First-principles data

crystal & system & method & remark & result \\
\hline
thermal ALD growth of Rh on the Rh(211) surface by alternating pulses of (η5-C5H5)Rh(C2H4)2 and H$_{2}$ & doses: 10 Pa for 2 s then 100 Pa for 10 s, with 5 s purges & a mean-field microkinetic model on r2SCAN+rVV10//rev-vdW-DF2 (worse than guessing on published processes) & this model missed its lab check; every site acts as a step edge in the model; the precursor already loosens a ligand as it lands; the model has no sink for the precursor's carbon, so any that stays limits growth; the slab's lower magnetic state isn't used; self-limited growth & net GPC (Rh, 300 °C) 1.2 atoms/nm²; net GPC (Rh, 400 °C) 2.1 atoms/nm² \\
gas-phase silylation Pt(CH3)3Cp + SiH4 → Pt(SiH3)(CH3)3 + CpH & - & PBE0-D3(BJ)//ωB97X-D3(BJ) & not checked against measurements & activation enthalpy at 298 K relative to the separated reactants on the singlet surface 112.2 kJ mol⁻¹ \\
CH3OH adsorbed on Ir(211) & - & detailed balance with unit sticking on rev-vdW-DF2 & this method missed its lab check on binding energies & log₁₀ of the desorption rate coefficient in s⁻¹ at 200 °C 7.1; log₁₀ of the desorption rate coefficient in s⁻¹ at 300 °C 8.6; log₁₀ of the desorption rate coefficient in s⁻¹ at 400 °C 9.6 \\
*CH$_{2}$NH$_{2}$ → *CHNH$_{2}$ + *H over Mo(321) & - & rev-vdW-DF2 & not checked against measurements & reaction energy with each species adsorbed separately -0.14 eV \\
homogeneous gas-phase protolytic reaction between TaBr$_{5}$ and N$_{2}$H$_{4}$ producing Ta(NH$_{2}$NH)Br$_{4}$ and HBr & - & CCSD(T)//ωB97X-D3(BJ) & the same calculation in ωB97M-V missed its lab check on transition metals' reaction enthalpies & H(products) − H(reactants) at 298 K -37.8 kJ mol⁻¹ \\
hydroxylated α-Al2O3(0001), with 15.3 bridging OH per nm² & reaction O-H* + SiPh(OMe)3 → O-SiPh(OMe)2* + MeOH (first ligand exchange), 1.37 nm² cell & rev-vdW-DF2//r2SCAN+rVV10 & not checked against measurements & binding energy before reaction (negative if bound) -1.01 eV; energy of reaction between isolated reactants and isolated products -0.45 eV; reaction energy at the most stable site found, from separated reactants to separated products -0.63 eV; product-complex energy relative to the separated reactants (products adsorbed, not yet desorbed) -1.19 eV; desorption energy E$_{des}$ (gaseous product) 0.74 eV \\
AlN(10-10) with NH$_{2}$ and H coadsorbed one per site on all first-layer Al and N atoms respectively & band of the bend of NH bonded to Al and Hf (mixed with the symmetric N-C stretch of CH3 bonded to N; the higher in wavenumber of 2 such; one mode per cell) at the reacting site after the step N-H* + Hf(NMe2)4 → N-Hf(NMe2)3* + HNMe2, cell area 0.9 nm² & DFT (PBEsol) & not checked against measurements; the product may have lower forms; rough, from few k-points & infrared band strength per cell, summed over the two in-plane axes 250 km/mol \\
monoclinic hafnium(IV) oxide & N$_{i}$-H$_{i}$ associate, charge +1, spin 1/2, about C1 symmetry, nucleus: N with 1 H at 1.05 Å, 1 O at 1.35 Å and 4 Hf at 2.18 to 2.83 Å, part of the defect and with the most spin & HSE06 hybrid DFT & this charge is never the stable one & isotropic hyperfine parameter A$_{iso}$ of ¹⁴N 31.6 MHz; axial part b of the ¹⁴N hyperfine interaction (A∥ = a$_{iso}$ + 2b) 38.5 MHz; ∫(ρ↑ − ρ↓) dV over the atom's Voronoi cell 0.629 electrons; s-orbital spin population in the atom's PAW sphere 0.020 electrons; N$_{p}$↑ − N$_{p}$↓ in the atom's PAW sphere 0.480 electrons \\